| Formula | Space group | Theory | Mass density [g/cm³] | Energy relative to competing phases [meV/atom] | E_coh [eV/atom] | Total density of states (TDOS) at E_F [per eV per atom] |
|---|---|---|---|---|---|---|
| TaFeSi | Pnma | r2SCAN+rVV10 | 10.84 | -64 | 6.57 | 0.57 |
| CaScBi | I4/mmm | r2SCAN+rVV10 | 5.69 | -4 | 3.83 | 0.46 |